gaseous Hf(NiPr2)(OMe)3⁻, doublet, anion of: (diisopropylamido)trimethoxohafnium
functional: ωB97X-D3(BJ)
remark: the ion is at best metastable
maximum O–Hf–O valence angle: 159 degrees